Computed values

Task: estimate the r²SCAN + SOC result for Tl$_4$CdU$_3$O$_{12}$ in Im-3m, no. 229.
Answer: r2SCAN band gap with spin-orbit coupling 1.45 eV

Q: What does r²SCAN give for Hf$_3$Rh$_2$Cu in P4/mmm, no. 123?
A: The elastic stiffness constant C$_{11}$ is 208 GPa, the elastic stiffness constant C$_{12}$ is 175 GPa, the elastic stiffness constant C$_{13}$ is 136 GPa, the elastic stiffness constant C$_{33}$ is 233 GPa, the elastic stiffness constant C$_{44}$ is 57.8 GPa and the elastic stiffness constant C$_{66}$ is 61.8 GPa.

Task: estimate the r²SCAN result for MnFeRu$_2$ in Imm2, no. 44.
Answer: formation energy 0.03 eV per atom

Q: What does r²SCAN give for Ti$_5$BSb$_3$ in P6$_3$/mcm, no. 193?
A: The number of 5p electrons per antimony atom in filled states is 3.7 and the barycentre of the filled part of the Sb 5p band referenced to the Fermi energy is -4.20 eV.